First-principles data

PBE0-D3(BJ)/SMD//B3LYP-D4 with no outer waters gives aqueous [WO3(OH)]⁻ + C2H5NO2 ⇌ [WO2(C2H4NO2)(OH)2]⁻ (ligand, in any protonation state: acetohydroxamate) (remark: not checked against measurements, and ωB97M-V/SMD's mean absolute error on binding constants is 9.3 log units) a log10 of the equilibrium constant at 25 °C of 2.0.
LC-ωPBE-D3(BJ)/SMD//B3LYP-D4 with no outer waters gives the reaction [Ge(OH)4] + C9H7NO ⇌ [Ge(C9H6NO)(OH)3] + H2O in aqueous solution (ligand, in any protonation state: 8-hydroxyquinolinate) (remark: not checked against measurements, and ωB97M-V/SMD's mean absolute error on binding constants is 9.3 log units) a log10 of the equilibrium constant at 25 °C of 1.7.
ωB97M-V/C-PCM//B3LYP-D4 with no outer waters gives the reaction [Pt(OH)4(H2O)2] + C2H4O2 ⇌ [Pt(C2H3O2)(OH)3(H2O)2] + H2O in aqueous solution (ligand, in any protonation state: acetate) (remark: not checked against measurements, and ωB97M-V/SMD's mean absolute error on binding constants is 9.3 log units) a log10 of the equilibrium constant at 25 °C of 7.3.
ωB97M-V/SMD//B3LYP-D4 with 12 explicit outer waters predicts that the reaction [Sb(C2H3O2)(OH)2(H2O)] + C2H4O2 ⇌ [Sb(C2H3O2)2(OH)(H2O)] + H2O in aqueous solution (ligand, in any protonation state: acetate) (remark: not checked against measurements, and ωB97M-V/SMD's mean absolute error on binding constants is 2.5 log units) has a log10 of the equilibrium constant at 25 °C of 0.2 and a standard Gibbs energy of reaction at 25 °C of -1.1 kJ/mol.
ωB97M-V/SMD//B3LYP-D4 with 12 explicit outer waters gives the reaction [Mo(OH)4(H2O)2] + C6H8O7 ⇌ [Mo(C6H6O7)(OH)2(H2O)] + 3 H2O in aqueous solution (ligand, in any protonation state: citrate) (remark: not checked against measurements, and ωB97M-V/SMD's mean absolute error on binding constants is 2.5 log units) a log10 of the equilibrium constant at 25 °C of 9.1 and a standard Gibbs energy of reaction at 25 °C of -52.1 kJ/mol.
r²SCAN-D4/SMD//B3LYP-D4 with no outer waters gives the aqueous equilibrium [RuO(OH)4] + H3PO4 ⇌ [RuO2(H2PO4)(OH)(H2O)] + H2O (ligand, in any protonation state: phosphate) (remark: not checked against measurements, and ωB97M-V/SMD's mean absolute error on binding constants is 9.3 log units; a closed shell was kept, though an open one is lower) a log10 of the equilibrium constant at 25 °C of -2.9.
PBE0-D3(BJ)/SMD//B3LYP-D4 with 12 explicit outer waters predicts that the reaction [TeO(OH)2(H2O)2] + C2H5NO2 ⇌ [TeO(C2H5NO2)(OH)2(H2O)] + H2O in aqueous solution (ligand, in any protonation state: glycinate) (remark: not checked against measurements, and ωB97M-V/SMD's mean absolute error on binding constants is 2.5 log units) has a log10 of the equilibrium constant at 25 °C of -1.3.
PBE0-D3(BJ)/SMD//B3LYP-D4 with 12 explicit outer waters predicts that the aqueous equilibrium [Zr(OH)4(H2O)2] + C3H7NO3 ⇌ [Zr(C3H6NO3)(OH)3(H2O)2] + H2O (ligand, in any protonation state: L-serinate) (remark: not checked against measurements, and ωB97M-V/SMD's mean absolute error on binding constants is 2.5 log units) has a log10 of the equilibrium constant at 25 °C of 1.8.